Calculated properties

r2SCAN gives Ca2Cu2Te3 (Pnma) a volume per atom of 26.4 Å³ per atom. r2SCAN gives Pt3Zn5Sn2 (P-3m1, no. 164) a heat of formation of -0.46 eV atom⁻¹.